Calculated properties

cubic CsO4Cl, uniaxially strained by +0.5% along [110]
functional: DFT-PBE
remark: doubtful
hole mass (harmonic mean over directions): 4.259 m_e

monoclinic Cd4HfSnO8 (space group P2/m)
functional: TPSS
remark: doubtful
hole mass (harmonic mean over directions): 1.446 m_e

cubic STO (space group Pm-3m), uniaxial [110] strain of +2.4%, laterally clamped
functional: DFT-PBE
hole mass (harmonic mean over directions): 1.273 m_e
energy relative to the unstrained cell: 6.414 meV/atom
uniaxial stress, positive in tension: 7.117 GPa

elpasolite Rb2KFeF6
functional: WC
hole mass (harmonic mean over directions): 3.405 m_e
largest spin moment on one atom: 4.128 μB

monoclinic La4CuGaO8 (space group C2/m)
functional: DFT-PBEsol
remark: doubtful
hole mass (harmonic mean over directions): 1.184 m_e

rhombohedral TlGeI3 (space group R3m), uniaxially strained by +0.8% along [0001]
functional: GLLB-SC
hole mass (harmonic mean over directions): 0.232 m_e

orthorhombic NaTa3O8 (space group Pmmn), uniaxially strained by -2.4% along [010]
functional: DFT-PBEsol
remark: doubtful
hole mass (harmonic mean over directions): 2.659 m_e

trigonal Ga4Se3S (space group P3m1), ε_biax = -1.5% in the (0001) plane
functional: r2SCAN+rVV10
hole mass (harmonic mean over directions): 0.377 m_e

Ga4Al2P5As (space group Cm)
functional: DFT-r2SCAN
hole mass (harmonic mean over directions): 0.323 m_e

monoclinic Zn6GaAl3O12 (space group Cm), ε_biax = +2% in the (001) plane
functional: DFT-r2SCAN
hole mass (harmonic mean over directions): 1.375 m_e
energy relative to the unstrained cell: 6.225 meV/atom
mean in-plane stress, positive in tension: 4.813 GPa

monoclinic Ga5Al3N8 (space group Cm), uniaxially strained by +1% along [001]
functional: DFT-PBEsol
hole mass (harmonic mean over directions): 0.580 m_e
energy relative to the unstrained cell: 0.862 meV/atom
uniaxial stress, positive in tension: 2.582 GPa

BaSrTi2O6 (space group Fm-3m), +3% shear strain between [110] and [001]
functional: DFT-PBE
hole mass (harmonic mean over directions): 1.213 m_e
energy relative to the unstrained cell: 4.106 meV/atom
shear stress: 3.462 GPa

ZB indium(III) phosphide
functional: SCAN
hole mass (harmonic mean over directions): 0.134 m_e
experiment: hole mass 0.4 m_e (sphalerite)

trigonal TiGeC2 (space group P3m1)
functional: DFT-PBE
hole mass (harmonic mean over directions): 1.304 m_e

monoclinic Ta3NbO10 (space group Pm), ε_biax = -3.6% in the (001) plane
functional: DFT-PBE
hole mass (harmonic mean over directions): 1.782 m_e

orthorhombic Pb3ZrTi2O9 (space group Cmm2)
functional: PBE+U
hole mass (harmonic mean over directions): 0.590 m_e

rhombohedral Cd2Zn3SeTe4 (space group R3m), uniaxially strained by -1.6% along [1-100]
functional: DFT-PBEsol
hole mass (harmonic mean over directions): 0.215 m_e
energy relative to the unstrained cell: 1.365 meV/atom
uniaxial stress, positive in tension: -0.855 GPa

monoclinic SnSi2CO8 (space group C2)
functional: DFT-r2SCAN
remark: doubtful
hole mass (harmonic mean over directions): 3.377 m_e

MgCu2HfTe4 (space group I-4)
functional: DFT-PBE
remark: doubtful
hole mass (harmonic mean over directions): 0.718 m_e

trigonal ScYAl2O6 (space group P-3m1)
functional: DFT (LDA)
hole mass (harmonic mean over directions): 1.138 m_e

tetragonal perovskite BTO, uniaxially strained by -0.5% along [001]
functional: DFT-PBE
remark: doubtful
hole mass (harmonic mean over directions): 1.268 m_e

ZnTiCl6 (space group R-3)
functional: DFT (LDA)
hole mass (harmonic mean over directions): 0.871 m_e

GeSi3O8 (space group C2/m), at 2 GPa
functional: PBE+D3(BJ)
hole mass (harmonic mean over directions): 1.243 m_e

monoclinic Y2ZrSiO7 (space group Cm)
functional: r2SCAN+rVV10
remark: doubtful
hole mass (harmonic mean over directions): 5.554 m_e

rhombohedral Al4P3As (space group R3m)
functional: DFT-r2SCAN
hole mass (harmonic mean over directions): 0.363 m_e

Li2InFeO4 (space group F222)
functional: DFT-PBE
remark: doubtful
hole mass (harmonic mean over directions): 1.449 m_e

rhombohedral B2AsSb (space group R3m), at the lattice parameters of B2PSb
functional: DFT-PBEsol
hole mass (harmonic mean over directions): 0.230 m_e

monoclinic FeO4 (space group C2/c), at the lattice parameters of RuO4
functional: rev-vdW-DF2
remark: doubtful
hole mass (harmonic mean over directions): 3.517 m_e

orthorhombic Sc4InN5 (space group Immm), ε_biax = -0.8% in the (010) plane
functional: DFT-PBE
hole mass (harmonic mean over directions): 0.467 m_e
energy relative to the unstrained cell: 1.947 meV/atom
mean in-plane stress, positive in tension: -3.160 GPa

rhombohedral PbSnI6 (space group R3), uniaxially strained by -0.8% along [11-20]
functional: PBEsol+D3
hole mass (harmonic mean over directions): 1.043 m_e

trigonal InGaAl2S6 (space group P-3m1)
functional: SCAN
hole mass (harmonic mean over directions): 0.414 m_e

orthorhombic LiScHf2O6 (space group Pmm2)
functional: DFT-PBEsol
remark: doubtful
hole mass (harmonic mean over directions): 5.686 m_e